DFT results

cubic Pt (platinum) (#225), {100}-microfaceted close-packed step (A step) on the (111) surface, stepped (335) face without reconstruction, monolayer steps, 8.8 Å terrace width, 7-coordinate Pt atom counting bonds up to 3.32 Å | DFT-PBEsol | outward displacement from the bulk position normal to the vicinal surface -0.21 Å | mean signed deviation of bond lengths from their bulk values -2.2 % | centroid of the occupied d-projected DOS with respect to EF -2.61 eV
cubic TaN (tantalum(III) nitride) (#225), (111) surface, slab thickness 17.8 Å, 1×1 cell, relaxed, interplanar spacing at the cleavage plane 1.27 Å, terminations Ta and N, N side, outermost N site | DFT-r2SCAN (remark: in r2SCAN the structure is unstable, or nearly so, even before it's strained; may depend on the slab's thickness; the slab may have begun to change phase, so it may depend on the thickness; the clean faces are a reconstruction, which may need heat to form; the slab has begun to turn into another phase) | z − z_bulk (z along the outward surface normal) 0.04 Å | magnitude of the lateral shift from the unrelaxed bulk position 1.78 Å | Bader effective charge Q -1.48 e | closest N-Ta contact 1.981 Å
cubic W (wolfram) (#229), [010]-oriented step edge on the (100) face, stepped (301) face without reconstruction, monolayer steps, 4.7 Å terrace width, 11-coordinate W atom counting bonds up to 3.28 Å | DFT-PBEsol | outward displacement from the bulk position normal to the vicinal surface 0.00 Å | mean signed deviation of bond lengths from their bulk values -0.8 % | centroid of the occupied d-projected DOS with respect to EF -2.60 eV
cubic InAs (indium monoarsenide) (#216), (100) surface, 18.3 Å slab cleaved between layers 1.53 Å apart to expose In and As on opposite faces, positions optimized in the 1×1 cell, uppermost indium atom of the indium face | DFT-r2SCAN (remark: the clean faces are a reconstruction, which may need heat to form; may depend on the slab's thickness) | z − z_bulk (z along the outward surface normal) -0.17 Å | magnitude of the lateral shift from the unrelaxed bulk position 1.13 Å | Bader effective charge Q 0.46 e | closest In-As contact 2.767 Å
hexagonal Co (cobalt metal) (#194), (10-11) surface, slab t = 16.9 Å, (1×1) relaxed, layer spacing at cut d = 1.56 Å, Co site 1.83 Å below top atom | DFT-PBEsol | z − z_bulk (z along the outward surface normal) 0.00 Å | magnitude of the lateral shift from the unrelaxed bulk position 0.00 Å | Bader effective charge Q 0.00 e | closest Co–Co separation 2.42 Å | magnetic moment on the atom 1.64 μ_B
tetragonal BaTiO3 (barium metatitanate) (#99), (001) surface, tetragonal perovskite structure, 16.5 Å slab, relaxed in the 1×1 cell, cut between atomic planes 1.97 Å apart, with O outermost on one side and Ba on the other, on the side cut with Ba outermost, for the Ba atom 0.03 Å below the outermost atom | DFT-r2SCAN (remark: in r2SCAN the structure is unstable, or nearly so, even before it's strained; may depend on the slab's thickness) | z − z_bulk (z along the outward surface normal) -0.22 Å | magnitude of the lateral shift from the unrelaxed bulk position 0.00 Å | Bader effective charge Q 1.52 e | closest Ba-O contact 2.753 Å
CoSi2 (cobalt disilicide), open step edge parallel to [11-2] between (111) terraces, fluorite structure, unreconstructed, Si-Co-Si trilayer-terminated terraces, single-layer step, vicinal (597) surface, terrace width 13.2 Å, most stable edge termination in PBEsol at mid-range chemical potentials, lowest-coordinated atom 5-fold Si, 1 excess Si per period relative to bulk and terraces, averaged over the 7-fold coordinated Co atoms (cutoff 2.76 Å) | DFT-PBEsol | outward displacement from the bulk position normal to the vicinal surface 0.03 Å | mean signed deviation of bond lengths from their bulk values -0.5 % | centroid of the occupied d-projected DOS with respect to EF -2.16 eV
cubic Ni (nickel) (#225), [010]-oriented step edge on the (100) face, mean for Ni atoms coordinated by 8 atoms within 2.94 Å, non-reconstructed (501) vicinal with single-height steps separating terraces of width 8.7 Å | DFT-PBEsol | outward displacement from the bulk position normal to the vicinal surface -0.06 Å | mean signed deviation of bond lengths from their bulk values -1.2 % | centroid of the occupied d-projected DOS with respect to EF -1.72 eV | magnetic moment on the atom 0.73 μ_B
ZrAl3 (I4/mmm), (101) surface, D023 structure, 15.6 Å slab, relaxed in the 1×1 cell, cut between atomic planes 0.49 Å apart, with Al outermost on both sides, on one of the slab's two faces, for the Al atom 1.87 Å below the outermost atom | DFT-r2SCAN | z − z_bulk (z along the outward surface normal) 0.11 Å | magnitude of the lateral shift from the unrelaxed bulk position 0.06 Å | Bader effective charge Q -0.34 e | closest Al–Al separation 2.81 Å
cubic AlP (aluminum monophosphide) (#216), (110) surface, slab thickness 19.4 Å, 1×1 surface unit cell, geometry optimized, interplanar distance at the cut 1.94 Å, mixed Al/P termination on both faces, Al at depth 2.02 Å from the uppermost atom | DFT-r2SCAN | z − z_bulk (z along the outward surface normal) 0.09 Å | magnitude of the lateral shift from the unrelaxed bulk position 0.02 Å | Bader effective charge Q 2.11 e | closest Al-P contact 2.361 Å
cubic Ir (iridium) (#225), [1-10]-oriented step edge on the (110) face, stepped (3 3 -1) face without reconstruction, monolayer steps, 5.8 Å terrace width, 7-coordinate Ir atom counting bonds up to 3.25 Å | DFT-PBEsol | outward displacement from the bulk position normal to the vicinal surface -0.16 Å | mean signed deviation of bond lengths from their bulk values -2.4 % | centroid of the occupied d-projected DOS with respect to EF -2.94 eV
SiO2 (P3121), (11-20) surface, α-quartz structure, 17.2 Å slab, relaxed in the 1×1 cell, a corrugated cut whose sides interlock by 1.41 Å, with O outermost on both sides, on one of the slab's two faces, for the Si atom 0.82 Å below the outermost atom | DFT-r2SCAN (remark: may depend on the slab's thickness; the slab may have begun to change phase, so it may depend on the thickness; the clean faces are a reconstruction, which may need heat to form) | z − z_bulk (z along the outward surface normal) -1.12 Å | magnitude of the lateral shift from the unrelaxed bulk position 1.26 Å | Bader effective charge Q 3.22 e | closest Si-O contact 1.645 Å
cubic RuTi (100) (#221), Ti atom 1.25 Å below the topmost atom on the Ru-terminated side of a relaxed 15.3 Å thick (1×1) slab, other side Ti-terminated, cleaved between planes 1.53 Å apart | DFT-r2SCAN (remark: r2SCAN probably overstates the clean faces' magnetism) | z − z_bulk (z along the outward surface normal) 0.07 Å | magnitude of the lateral shift from the unrelaxed bulk position 0.00 Å | Bader effective charge Q 1.40 e | closest Ti-Ru contact 2.503 Å | magnetic moment on the atom 0.00 μ_B
tetragonal TiAl (titanium monoaluminide) (#123), (100) surface, CuAu-type (L1₀) slab, thickness 15.9 Å, relaxed (1×1) cell, fracture between layers 1.99 Å apart, each surface exposing Ti and Al, for the Ti atom 0.02 Å deeper than the outermost atom | DFT-r2SCAN (remark: r2SCAN probably overstates the clean faces' magnetism) | z − z_bulk (z along the outward surface normal) -0.04 Å | magnitude of the lateral shift from the unrelaxed bulk position 0.00 Å | Bader effective charge Q 0.76 e | closest Ti–Ti separation 2.763 Å | magnetic moment on the atom 0.73 μ_B
TiSi2 (Cmcm), (100) surface, C49 structure, axes a < c < b, 15.9 Å slab, relaxed in the 1×1 cell, a cut that shares one atomic plane's atoms between the two sides, with 1 Ti and 1 Si per cell outermost on one side and 1 Ti and 3 Si per cell on the other, on the side cut with 1 Ti and 3 Si per cell outermost, for the Si atom 0.98 Å below the outermost atom | DFT-r2SCAN (remark: r2SCAN probably overstates the clean faces' magnetism) | z − z_bulk (z along the outward surface normal) 0.03 Å | magnitude of the lateral shift from the unrelaxed bulk position 0.15 Å | Bader effective charge Q -0.58 e | closest Si–Si separation 2.345 Å | magnetic moment on the atom 0.00 μ_B
hexagonal WC (tungsten monocarbide) (#187), (01-12) surface, WC structure type, 16.1 Å relaxed slab, surface cell 1×1, cleavage spacing 0.41 Å, C/W terminated faces, at the C-terminated surface the C atom lying 0.55 Å below the outermost atom | DFT-r2SCAN (remark: r2SCAN probably overstates the clean faces' magnetism) | z − z_bulk (z along the outward surface normal) 0.00 Å | magnitude of the lateral shift from the unrelaxed bulk position 0.02 Å | Bader effective charge Q -1.47 e | closest C-W contact 2.169 Å | magnetic moment on the atom 0.01 μ_B